Simulation summary

Calculations on a vanadium dopant on a Li site in lithium strontium phosphide (Li4SrP2) [R-3m] (6c site (0, 0, 0.14), most favorable growth conditions for this defect) with r²SCAN with HSE06 band edges yield a defect formation energy at the valence band maximum (q = +4) of 0.19 eV, a defect formation energy at the valence band maximum (q = +3) of -0.22 eV, a defect formation energy at the valence band maximum (q = +2) of -0.34 eV, a defect formation energy at the valence band maximum (q = +1) of 0.27 eV, a defect formation energy at the valence band maximum (q = 0) of 1.54 eV and a defect formation energy at the valence band maximum (q = -1) of 3.09 eV. Calculations on Ba vacancy in BaV8O21 [P-1] (in the growth that favours it most) with r²SCAN with HSE06 band edges (remark: further charges may be stable) yield a defect formation energy at the valence band maximum (q = +2) of 1.34 eV, a defect formation energy at the valence band maximum (q = +1) of 2.73 eV, a defect formation energy at the valence band maximum (q = 0) of 4.13 eV and a defect formation energy at the valence band maximum (q = -2) of 6.37 eV.